{"compound": "yttrium rhodium arsenide (YRhAs)", "space_group": "P-62m", "method": "r²SCAN", "Fermi-level density of states [per eV per atom]": 0.65}